Calculated properties

AuCu3Ir4Ba8 [R3m] by optPBE-vdW (remark: doubtful: it includes the strain energy of another functional's geometry) => mixing energy relative to Ba2IrCu and Ba2IrAu in the R3m structure 0.366 meV/atom